{"compound": "orthorhombic (Pca2_1) ZrO2(111) ferroelectric capacitor with Ru(0001) electrodes at zero bias", "system": "6 cation planes thick, hcp Ru strained to fit the film, abrupt single-domain model, polarization counted from cubic fluorite, polarized from bottom to top, with one O vacancy just under cation plane 6 from the bottom (by its place in the cubic fluorite), on a site that is fourfold in the bulk, one per 46 Å², neutral cell", "method": "r2SCAN+rVV10", "remark": "not checked against measurements", "number of electrons donated by the defect to the bottom electrode's own atoms (Bader analysis)": 0.10, "ΔN_e (Bader, defect to top electrode's own atoms)": 0.49}